cubic Ra2CeOsO6 [Fm-3m] | r2SCAN meta-GGA | formation energy -2.66 eV per atom